First-principles data

[DFT (r2SCAN)] W substituting for Cu at the Σ5 (310)[001] symmetric tilt grain boundary in θ-CuAl2, 1.1 solute atoms per nm² (remark: not checked against measurements; may include another fault beside the boundary): segregation energy relative to the equivalent site in bulk CuAl2 (negative if bound), most stable site = -0.30 eV